DFT results

According to DFT (r2SCAN), K interstitial in a-Ru50Ta50 (optimized from starting points in the largest free-volume pockets, avg. over sites) (remark: not checked against measurements; a learned potential made the glass) has a solution energy (against bulk K) of 5.43 eV and a solution energy at the easiest hop's saddle (against bulk K) of 6.72 eV.
According to r2SCAN+rVV10 on rescaled r2SCAN geometries, hydrogen trapped by the titanium vacancy in TiN [No. 225] (H coordination: 1 N, incl. E_f(V_Ti) vs. elemental Ti, H source: H2 gas) (remark: not checked against measurements) has a solution energy (without zero-point energy) of 3.79 eV and a solution energy (with zero-point energy from r2SCAN) of 3.94 eV.
According to r2SCAN on r2SCAN+rVV10 geometries, one NH3 molecule in low-density amorphous SiO2 network (guest in the most stable position of one cell, its centre 2.4 Å from the nearest atom of the empty glass, nearest guest–host pair N–Si at 2.03 Å) (remark: not checked against measurements; the glass is a bond-switching model) has a solution energy (from the free gas, negative if bound) of -0.54 eV.
According to RPBE on rescaled r2SCAN geometries, an I interstitial in W [No. 229] (most favorable site, I coordination: 9 W, host W off-lattice, I reference: I2(g)) (remark: not checked against measurements; the small cell strains the interstitial, raising its energy) has a solution energy (without zero-point energy) of 14.11 eV and a solution energy (with zero-point energy from r2SCAN) of 14.15 eV.
According to r2SCAN+rVV10 on r2SCAN geometries, Co interstitial in a-SiO2 (q = +2 e, Fermi level in mid-gap, arithmetic mean over the global-minimum sites of the cells) (remark: not checked against measurements; a learned potential made the glass) has a solution energy (against bulk Co) of 3.73 eV and a solution energy (against a free Co atom) of -1.16 eV.
At the r2SCAN+rVV10 on rescaled r2SCAN geometries level, chlorine trapped by the nickel vacancy in NiSi [No. 62] (5 Ni and 1 Si neighbouring Cl, after migration of one Si from its own sublattice to that of Ni, energy to create the vacancy included, Cl supplied by HCl liberating H2, Ni removed to a pure Ni reservoir) (remark: not checked against measurements) shows a solution energy (without zero-point energy) of 5.52 eV and a solution energy (with zero-point energy from r2SCAN) of 5.52 eV.
According to RPBE on r2SCAN geometries, a Mg substitutional on Al in Al3Sc [No. 221] (remark: not checked against measurements) has a solution energy (against bulk Mg and bulk Al) of 0.45 eV.
According to DFT (r2SCAN), hydrogen trapped by the titanium vacancy in RuTi [No. 221] (H adjacent to 2 Ru and 2 Ti, including the cost of creating the Ti vacancy, relative to gas-phase H2 and pure titanium) (remark: not checked against measurements; it has a very soft mode at the vacancy, so its vibrations are rough) has a solution energy (with zero-point energy) of 3.46 eV.